Q: What does r²SCAN+D3(BJ) give for monoclinic AgGaP2S6 in C2, #5?
A: The hole mass (harmonic mean over directions) is 0.850 m_e and the median energy of the optical transitions is 5.921 eV.

Q: What does mBJ give for cubic BaSrTiSnO6 in F-43m, #216 (remark: doubtful)?
A: The hole mass (harmonic mean over directions) is 1.354 m_e.

Task: estimate the MS1 result for FrCdI3 in C2/m.
Answer: hole mass (harmonic mean over directions) 1.090 m_e

Task: estimate the HSE06 result for a two-dimensional structure of monoclinic Ge3S2I2 in C2/m, #12 (2L) (remark: doubtful).
Answer: hole mass (harmonic mean over directions) 0.151 m_e

Q: What does r²SCAN give for trigonal lithium palladium bromide (Li2PdBr6) in P-31m, #162?
A: The hole mass (harmonic mean over directions) is 2.002 m_e.

Task: estimate the optB88-vdW result for triclinic Pb2CdS2Se in P1, #1 (remark: doubtful).
Answer: hole mass (harmonic mean over directions) 0.478 m_e

Q: What does GGA-PBEsol give for monoclinic Ba2MgB2S6 in C2/m, #12 (remark: doubtful)?
A: The hole mass (harmonic mean over directions) is 0.680 m_e.

Q: What does GGA-PBEsol give for orthorhombic potassium thallium bromide (K2TlBr3) in Immm, #71 (remark: doubtful)?
A: The hole mass (harmonic mean over directions) is 0.839 m_e.

Q: What does r²SCAN give for Mg2CdZnS4 in Cm?
A: The hole mass (harmonic mean over directions) is 0.610 m_e.

Q: What does GGA-PBEsol give for monoclinic Ga2Si2O7 in P2_1/c, #14 (remark: doubtful)?
A: The hole mass (harmonic mean over directions) is 4.548 m_e.

Task: estimate the LAK result for monoclinic SnSiS2Te2 in P2_1, #4 (remark: doubtful).
Answer: hole mass (harmonic mean over directions) 1.795 m_e

Task: estimate the r²SCAN+rVV10 result for orthorhombic beryllium mercury telluride (BeHg2Te3) in Cmc2_1, #36.
Answer: hole mass (harmonic mean over directions) 0.171 m_e